[r²SCAN] LiO in Pnma, (001) surface, 6.2 Å film: surface energy = 1.02 J/m²